## product-side complex of the gas-phase protolysis PtF₆ + (CH₃)₃CNH₂ = Pt((CH₃)₃CNH)F₅ + HF, spin multiplicity 3
r²SCAN-D4//ωB97X-D3(BJ) results
remark: not checked against measurements; strong spin-orbit coupling is left out
ΔH_298 with respect to the isolated reactants: -246.4 kJ/mol

## GaN, B on the Ga site
HSE06 results
remark: the host's gap may be too narrow
(+/0) donor level above the valence band: 0.16 eV
(+/0) donor level below the conduction band: 3.05 eV